[r2SCAN+rVV10] Pb0.622Zn0.378Se (Fm-3m), random alloy (remark: The cell didn't keep the structure that is given, since its atoms moved up to 1.2 Å from their sites, so its values are those of a distorted form): enthalpy of mixing = 19.8 meV/atom, symmetric Margules parameter W = 0.168 eV per shared site, mass density = 7.26 g cm⁻³, unit-cell volume increase over the Vegard value = 8.1 %
[r2SCAN meta-GGA] hexagonal YMgZn(0001) (P-62m), Y3Zn-terminated, with Mg3Zn2 beneath: vacuum work function = 3.06 eV
[r2SCAN+rVV10 with HSE06 band edges] tetragonal AgCuCdSnSe4 (I-4), In on the Cd site (InCd): (+/0) thermodynamic transition level above the valence band edge = 0.61 eV, donor ionization energy (+/0) = 0.01 eV
[HSE06 hybrid DFT] monoclinic LaAl3O6(10-1) (C2/c), Al-terminated, with 2 O beneath, from the bulk band edges: ionisation energy = 7.77 eV
[r2SCAN with HSE06 band edges] orthorhombic Zn2VN3 (Cmc21): Fermi-level limit for hole doping measured upward from the top of the valence band = 1.05 eV, depth of the n-type pinning level below E_C = -0.45 eV
[r2SCAN+U] V0.25Ga1.75O3 (R-3c), disordered solid solution: mean first-shell distance R for V–O pairs = 2.02 Å, mean first-shell distance R for Ga–O pairs = 2.00 Å
[r2SCAN+rVV10] Pt2SbS6 (C2/m): energy of exfoliation = 20.5 meV/Å^2, energy per atom required to isolate a layer from the bulk = 76 meV/atom, monolayer density of states at the Fermi level = 0.32 per eV per atom, monolayer work function = 4.99 eV, vertical distance between the top and bottom atoms of a layer = 2.94 Å
[r2SCAN meta-GGA] rock-salt zirconium carbide, aluminum dissolved at low concentration (remark: it replaces Zr; with a chemical potential of -2.01 eV for the replaced atom): solution energy E_sol (elemental solute reference) = 2.19 eV